Computed values

tetragonal SnO, isolated sheet, thickness of 2 layers | PBE+D3(BJ) | cleavage energy Ecl 0.57 J/m2
Ge2 Pd1 Pt3 Si2 [Pm, no. 6] | DFT-PBEsol | electronic DOS in a window of about ±0.4 eV centered on the Fermi energy 0.269 states/eV per atom
O4 Ti1 W1 [I-4m2, no. 119], (100) facet, 7.9 Å thick layer | DFT-PBEsol | E_vac − EF 4.00 eV
B2 Fe3 Ni1 [Fmm2, no. 42], (110) facet, 3.5 Å thick layer | DFT (LDA) | E_vac − EF 4.83 eV
Fe1 Sb4 Ti1 [I422, no. 97], (100) facet, 10.0 Å thick layer | WC | calculated E_gap 0.00 eV
4H-SiC, (10-10) facet, hydrogen-terminated film, 10.7 Å thick | DFT (LDA) | ionization potential 5.12 eV
BaSrTi2O6 [Imm2] | rigid-ion Morse (force field) (remark: doubtful) | E_mix (ref. BaTiO3 and SrTiO3, both Amm2) 5.879 meV/atom
HfGa2-type TiAl2, (001) facet, 6.1 Å thick layer | r²SCAN+rVV10 (remark: doubtful) | electronic DOS in a window of about ±0.2 eV centered on the Fermi energy 0.379 states/eV per atom
Ni2MnGa [I4/mmm], (100) surface, 3.7 Å film | DFT (LDA) | E_vac − EF 4.32 eV
Al4 Bi2 La1 O12 Sc1 [P-42m, no. 111] | DFT (LDA) (remark: doubtful: it includes the strain energy of another functional's geometry) | ΔHf -2.89 eV/atom
PdAg3 [P-6m2], (11-20) surface, 7.0 Å film | DFT-r2SCAN | E_vac − EF 4.30 eV
Al4 In1 N10 Sc4 Y1 [P-1, no. 2] | optB88-vdW (remark: doubtful: it includes the strain energy of another functional's geometry) | ΔHf -1.57 eV/atom
Mo1 Ti1 [Cmmm, no. 65], (010) facet, 11.6 Å thick layer | DFT-PBEsol | E_vac − EF 4.70 eV
Fe8 Mo2 Ti1 W1 [P3m1, no. 156] | EAM (force field) | bulk modulus 211 GPa
Ge4 S1 Sn1 Te4 [Cm, no. 8] | DFT-PBE | ΔHf -0.14 eV/atom
ordered PbS0.8Se0.2 [R-3m, no. 166], (11-20) facet, 8.4 Å thick layer | DFT-PBE (remark: doubtful: it includes the strain energy of another functional's geometry) | specific surface energy 0.26 J/m2
ordered Sb2Se0.5Te2.5 [P-1, no. 2], H_i×, 30-atom supercell, referenced to the pure elements | MACE-MPA-0+D3(BJ) (machine-learned potential) | defect formation energy 0.74 eV
Hf1 N3 Zr2 [P-3m1, no. 164] | PET-OMat-S (machine-learned potential) | volume 12.0 Å^3/atom
Al8 Nb1 Ti2 [Cm, no. 8] | DFT (LDA) (remark: doubtful: it includes the strain energy of another functional's geometry) | ΔHf -0.35 eV/atom
Ge2As2Te5 [P-3m1], neutral Te vacancy (next to 3 As), 36-atom cell | PW91 (remark: doubtful: the moment doesn't fit the electron count, so bands are partly filled on this k-mesh) | calculated E_gap (HOMO-LUMO) 0.000 eV
CdCl2-type NiCl2, isolated sheet, thickness of 2 layers | LDA+U | magnetization M 0.67 μB/atom
Al1 Ga2 In1 O6 [Cm, no. 8], In_Ga× (6-fold site), 30-atom supercell, referenced to the pure elements | SevenNet-0+D3(BJ) (machine-learned potential) | defect formation energy 0.59 eV
HfPtSi2 [Pmc21] | optB88-vdW (remark: doubtful: it includes the strain energy of another functional's geometry) | ΔHf -0.49 eV/atom
F6 Ni1 Rb2 [Fm-3m, no. 225], (110) facet, 11.9 Å thick layer | DFT-PBE | ionization potential 7.79 eV
Si3C2Ge [Pm], As substituting for Ge (site 1 of 2), 1 in 4 | DFT-PBE (remark: doubtful) | energy of substitution -0.04 eV
orthorhombic Co2P, (001) facet, 13.1 Å thick layer | DFT-PBE | electronic DOS in a window of about ±0.2 eV centered on the Fermi energy 1.196 states/eV per atom
O1 Zn1 [I4/mmm, no. 139], Fe_Zn, biaxial ε∥ = -0.8% on (001), 6.25% Fe | DFT-PBEsol (remark: doubtful: the moment doesn't fit the electron count, so bands are partly filled on this k-mesh) | total magnetization of the cell 4.332 μ_B | max. atomic spin moment ms 3.659 μ_B
Cr1 N1 [I4/mmm, no. 139], O_N, substitution level 1/16 | vdW-DF (remark: doubtful) | electronic DOS in a window of about ±0.4 eV centered on the Fermi energy 0.431 states/eV per atom | spin polarisation of the electronic states near the Fermi level 3.02 %
Cu2GaAlSe4 [I-4], neutral Ga vacancy, 40-atom cell | DFT-PBEsol | average nearest-neighbor outward relaxation at the defect site -0.177 Å | displacement d_max of the most displaced host atom 0.178 Å
Al3 As2 Ga1 N2 [Fmm2, no. 42] | WC (remark: doubtful: it includes the strain energy of another functional's geometry) | E_mix (ref. Ga2NAs and Al2NAs, both P-4m2) -6.183 meV/atom
As1 Be1 Li1 [P4/nmm, no. 129], (001) facet, 6.1 Å thick layer | DFT (LDA) | calculated min. direct gap 1.369 eV
rutile-type SiO2, (100) facet, 12.7 Å thick layer | PBE+D3 (remark: doubtful: it includes the strain energy of another functional's geometry) | specific surface energy 1.33 J/m2; vs measured: SiO2 (phase not stated): mean surface energy 0.287 J/m²